PBEsol on r2SCAN geometries predicts that interstitial O (1.9 Å into the orthorhombic Hf0.5Zr0.5O2 from the electrode's outer plane that the polarization points towards; nearest its centre are O at 0.0 Å, Zr at 2.0 Å and Zr at 2.1 Å) in a stack of o-phase Hf0.5Zr0.5O2 with W(001) top and bottom electrodes and 6.0 added O per nm² (remark: atoms' shifts narrowly missed their lab check; one small model of the interface; the stack has a lower, rebuilt form; includes a wider rearrangement of the stack) has an initial-state W 4f binding energy shift due to the defect, for a single atom 3.6 Å from the defect centre of -0.22 eV, an initial-state O 1s binding energy shift due to the defect, for a single atom 3.7 Å from the defect centre of 0.18 eV, an initial-state W 4f binding energy shift due to the defect, for a single atom 3.8 Å from the defect centre of -0.07 eV and an initial-state Hf 4f binding energy shift due to the defect, for a single atom 3.8 Å from the defect centre of -0.26 eV.